{"formula": "N substituting for O near the a-SiO2/a-InGaZnO4 interface", "case": "3.0 Å from interface 1 on the amorphous InGaZnO4 side", "xc": "HSE", "remark": "one site in one model; a metastable level; the glass itself may hold the carrier; includes a wider rearrangement of the stack; an unsure charge correction; its depth differs with its charge; this method missed its lab check", "Fermi level above the amorphous InGaZnO4 VBM at which charge states +7 and +6 have equal formation energy [eV]": 1.74, "Fermi level above the amorphous InGaZnO4 VBM at which charge states +3 and +2 have equal formation energy [eV]": 2.58}
{"formula": "N substituting for O near the a-Al2O3/a-InGaZnO4 interface", "case": "d = 2.6 Å from interface 2 into a-Al2O3, local coordination 2 × Al", "xc": "HSE", "remark": "one site in one model; includes a wider rearrangement of the stack; not converged with the cell's size; an unsure charge correction; its depth differs with its charge; this method missed its lab check", "Fermi level above the amorphous InGaZnO4 VBM at which charge states +5 and +4 have equal formation energy [eV]": 1.05, "(+5/+4) charge transition level below the CBM of amorphous InGaZnO4 [eV]": 1.57, "Fermi level above the amorphous Al2O3 VBM at which charge states +5 and +4 have equal formation energy [eV]": 0.83, "(+5/+4) charge transition level below the CBM of amorphous Al2O3 [eV]": 4.61, "Fermi level above the amorphous InGaZnO4 VBM at which charge states +4 and +1 have equal formation energy [eV]": 1.58, "(+4/+1) charge transition level below the CBM of amorphous InGaZnO4 [eV]": 1.05}